Q: What does r2SCAN+rVV10 give for the cubic ScS(100)/orthorhombic Bi2SiO5(110) interface?
A: The shortest distance across is 1.87 Å and the interface dipole is 0.232 eV.

Q: What does r2SCAN+rVV10 with HSE06 band edges give for a hexagonal Hf2S(0001) contact on CrVO4-type InVO4(010) (remark: this method failed a lab check: a barrier's change between two metals on one substrate)?
A: The electron barrier is 1.33 eV and the hole barrier is 3.32 eV.

Task: estimate the r2SCAN+rVV10 result for the cubic LaTe(100)/orthorhombic BaAu2P4(001) interface, coincidence cell 2.
Answer: shortest distance across 2.87 Å

Task: estimate the r2SCAN meta-GGA result for rock-salt CeSb.
Answer: volume 34.2 Å³/atom

Task: estimate the r2SCAN+rVV10 result for the bct In(101)/hexagonal Hf3Al3C5(0001) interface.
Answer: work of separation 2.02 J/m², shortest distance across 2.75 Å and contact potential 0.753 eV

Q: What does r2SCAN meta-GGA give for an YCoSi2(1 1 0) slab in Cmcm, no. 63 (no spin)?
A: The work function is 3.26 eV.

Q: What does r2SCAN+rVV10 with HSE06 band edges give for the orthorhombic La3TaO7(100)/tetragonal BaSrTi2O6(110) [perovskite (100)] heterojunction?
A: The valence offset (film less substrate) is 0.0229 eV and the conduction offset (film less substrate) is 1.65 eV.

Task: estimate the r2SCAN+rVV10 result for the stannite-type Cu2CdSnTe4(101)/rhombohedral Bi2Te2Se(0001) interface.
Answer: work of separation 0.270 J/m², shortest distance across 3.55 Å and interface dipole 0.157 eV

Task: estimate the r2SCAN+rVV10, for its lowest face result for NiAs-type IrSb.
Answer: surface energy 1.25 J/m² and work function 4.88 eV

Q: What does HSE06 + SOC give for AlAs0.8125Sb0.1875/In0.5625Al0.4375As on InP(001)?
A: The electron barrier from the first layer into the second is -0.223 eV, the hole barrier from the first layer into the second is 0.0247 eV, the calculated first layer's gap is 1.49 eV and the calculated second layer's gap is 1.29 eV.

Task: estimate the r2SCAN+rVV10 result for the face-centered cubic Pt(111)/cubic PtAl(110) interface, coincidence cell 2.
Answer: work of separation 3.90 J/m², shortest distance across 2.37 Å and contact potential 1.12 eV

Q: What does r2SCAN+rVV10 give for the monoclinic HfSe3(101)/triclinic Nb2Se9(001) interface?
A: The work of separation is 0.0264 J/m², the shortest distance across is 2.75 Å and the interface dipole is 0.352 eV.

Q: What does r2SCAN+rVV10 give for the orthorhombic MoP2(021)/rhombohedral Sb2TeSe2(0001) interface?
A: The shortest distance across is 2.76 Å.

Task: estimate the r2SCAN+rVV10 with HSE06 band edges result for the α-ZnAl2S4(110)/cubic SrTiO3(110) heterojunction.
Answer: valence offset (film less substrate) 0.796 eV and conduction offset (film less substrate) 0.872 eV

Q: What does r2SCAN+rVV10 with HSE06 band edges give for the cubic Si(110)/cubic ZnS(110) heterojunction?
A: The valence offset (film less substrate) is 1.69 eV and the conduction offset (film less substrate) is -0.600 eV.
Experimentally, the interface of Si with ZnS has a valence band offset of 0.7 eV (in size, (111) face).

Task: estimate the r2SCAN with HSE06 band edges result for ZnTe(001) with a Ni2Si overlayer (remark: this method failed a lab check: a barrier's change between two contacts on one III–V crystal; this method failed a lab check: a barrier's change between two nitrides or other such compounds on Si or Ge).
Answer: electron barrier 1.36 eV and hole barrier 0.600 eV